Simulation summary

2H-MoSe₂ (P6₃/mmc), gadolinium-on-molybdenum substitution; HSE (remark: the carriers may be the host's own; not checked against measurements); zero phonon line (electron capture at charge 0): 1.13 eV; relaxation energy (electron capture at charge 0): 0.03 eV; emission peak if radiative (electron capture at charge 0): 1.10 eV; emission width at 300 K (electron capture at charge 0): 0.09 eV
transition state of the gas-phase ligand metathesis of Sn(CH₃)₄ with BH₃ yielding SnH(CH₃)₃ and BH₂CH₃, on the singlet surface; ωB97X-D3(BJ); B-C distance (forming bond): 2.03 Å; B-C Mayer bond order (forming bond): 0.46
single Au impurity in carbon-doped silicon oxide (SiCOH) with 25% CH₂ bridging, q = 0, ensemble mean over amorphous models, lowest-energy site in each; r²SCAN (remark: this method missed its lab check; the glass is a bond-switching model); distance from Au to its nearest atom: 2.37 Å
GaF₃(011̄2) (6-fold coordinated site), ligand transfer F* + SiHCl(CH3)2 → Cl* + SiHF(CH3)2, which hands Cl to a top Ga atom (originally bonded to 6 F), surface unit cell of 2.01 nm²; transition-state theory on HSE06-D3(BJ)//r2SCAN+rVV10 (remark: r2SCAN+rVV10 missed its lab check on barriers; a lower path may exist); log10 of the rate of crossing the barrier in s⁻¹ (from the gas at 1 Torr, per free site, 150 °C): 1.0; log10 of the rate of crossing the barrier in s⁻¹ (from the gas at 1 Torr, per free site, 250 °C): 0.9; log10 of the rate of crossing the barrier in s⁻¹ (from the gas at 1 Torr, per free site, 350 °C): 0.8; log10 of the rate constant of crossing the barrier in s⁻¹ (from the adsorbed state, 150 °C): 1.2; log10 of the rate constant of crossing the barrier in s⁻¹ (from the adsorbed state, 250 °C): 3.4; log10 of the rate constant of crossing the barrier in s⁻¹ (from the adsorbed state, 350 °C): 4.9
gaseous SbH2(NCO), name: dihydrido(isocyanato)antimony; G0W0@ωB97X-D3(BJ)//ωB97X-D3(BJ); binding energy of occupied level 1 (counted from the highest, with levels of like energy grouped): 10.0 eV
3C-SiC, nickel-on-silicon substitution, 3C polytype, charge +1, spin 1/2, about C3v symmetry, nucleus: Si with 4 C at 1.87 to 1.91 Å, 3.08 Å from the atom with the most spin, mean of 6 alike; PBEsol on HSE06 geometries; net spin on the atom (in its Voronoi cell): 0.002 electrons
C (Fd3̄m), substitutional palladium, spin magnetic moments of 3 and 2 μB in charge states -1 and -2, respectively; DD-r2SCAN (remark: from an extrapolated curve; such barriers missed their lab check, and real ones can be far lower); classical capture barrier from the configuration-coordinate curves (electron capture at charge -1): 0.01 eV
hydroxylated hexagonal La2O3(0001), with 10.0 OH per nm², surface O atom (bonded to H and 2 La, and to Hf of the adsorbate; 0.1 Å above the adsorbate-free surface's top heavy atom) beside intact adsorbed HfCl4, coverage 0.83 per nm²; r2SCAN+rVV10 (remark: one of several forms of this termination; the surface is metastable, as it has a lower form; a bond of the surface opens); bond length O-H: 0.97 Å; shortest bond length O-La: 2.53 Å; longest bond length O-La: 2.68 Å; bond length O-Hf (to the adsorbate): 2.15 Å
AlSb (F-43m) with O replacing 3.12% of the Sb atoms (5.4×10²⁰ cm⁻³), neutral-dopant supercell, cell held at the pristine r2SCAN+rVV10 lattice, point symmetry 3m at the site, spin-orbit coupling omitted; HSE06 on r2SCAN geometries (remark: not checked against measurements); shift on doping of the lowest level into which the valence band edge splits (majority spin): -0.101 eV; spectral weight of the lowest level into which the valence band edge splits (majority spin): 18 %; shift on doping of the second-lowest level into which the valence band edge splits (majority spin): -0.043 eV; spectral weight of the second-lowest level into which the valence band edge splits (majority spin): 58 %; shift on doping of the third-lowest level into which the valence band edge splits (majority spin): 0.130 eV; spectral weight of the third-lowest level into which the valence band edge splits (majority spin): 11 %
one In atom on the otherwise adsorbate-free, distorted (100) surface of cubic TaN; transition-state theory on rev-vdW-DF2 (remark: the same calculation in r2SCAN+rVV10 missed its lab check on barriers; a soft, vacancy-free slab, unlike the real crystal); rate per path of hopping in the easiest direction (25 °C): 2.6e+07 s⁻¹; rate per path of hopping in the easiest direction (100 °C): 2.3e+08 s⁻¹; rate per path of hopping in the easiest direction (250 °C): 2.6e+09 s⁻¹; rate per path of hopping in the easiest direction (400 °C): 1e+10 s⁻¹
a-In–Ga–Zn–O with cation ratio In:Ga:Zn = 2:3:1, In atom (bonded to 5 O; 3.00 Å from the defect) at an O vacancy (charge +2; the missing O was bonded to 1 In, 1 Ga and 1 Zn; nearest metals Zn at 2.3 Å, In at 2.4 Å, Ga at 2.6 Å, In at 3.0 Å and In at 3.2 Å); LAK on r2SCAN geometries (remark: such values missed their lab check, which had only other elements; a learned potential made the glass; includes a lasting rearrangement of the glass; the sign means little, as η is near 1); quadrupole coupling C_Q of ¹¹⁵In: 117 MHz
hydroxylated α-cristobalite SiO₂(101) (single silanols, 4.9 OH/nm²), surface O atom (bonded to Si, and to V of the adsorbate; 0.1 Å above the adsorbate-free surface's top heavy atom) beside the adsorbed product of the step O-VOCl2* + H2O → O-VOCl(OH)* + HCl (earlier: VOCl3 binds at O-H and loses Cl as HCl), areal coverage of 0.61 per square nanometer; r2SCAN on r2SCAN+rVV10 geometries (remark: the product may have lower forms); Bader charge of O (ground state): -1.31 e; Bader charge of O (with the core hole, counting its charge): -0.79 e
ZrC (Fm3̄m), Pt impurity, rich limits from the elemental reference phases or the onset of spontaneous vacancy formation, neglecting secondary compound phases; PBEsol on r2SCAN geometries (remark: the same calculation in r2SCAN missed its lab check; this route is in doubt); equilibrium activation energy of diffusion by Zr vacancies, from its most stable site (Zr-rich): 12.09 eV; equilibrium activation energy of diffusion by Zr vacancies, from its most stable site (C-rich): 9.52 eV
a-In–Ga–Zn–O with cation ratio In:Ga:Zn = 2:1:2, O atom (bonded to 3 In; 2.92 Å from the defect) at an O vacancy holding one H (charge -1; as H on metal; the missing O was bonded to 3 In and 1 Ga; nearest metals Ga at 1.8 Å, In at 2.2 Å, In at 2.4 Å, In at 2.5 Å and Ga at 3.4 Å); r²SCAN (remark: such values missed their lab check; a learned potential made the glass; it may ionize in a larger cell; metals trap two of the electrons, and in HSE06 such forms are almost never as stable as charge +1); quadrupole coupling C_Q of ¹⁷O: 5.85 MHz; field-gradient asymmetry η: 0.14
Ge DB (three Ge back bonds) with the DB atom replaced by Sb near the GeO₂/Ge(001) interface, d_int = 1.4 Å (in Ge, from interface #2); r²SCAN (remark: one site in one model; not checked against measurements); passivation reaction energy (negative if exothermic) exchanging atoms with rhombohedral Sb and Ge (Fermi level at mid-gap of Ge): -0.57 eV
W₂N (I4₁/amd), Siᵢ migration; PBEsol on r2SCAN geometries (remark: not checked against measurements; the host's order may not be its lowest; a lower, disordered structure isn't counted); migration barrier (within the (001) plane): 1.93 eV; migration barrier (in all three dimensions): 2.51 eV; solution energy at the highest saddle (against bulk Si): 6.19 eV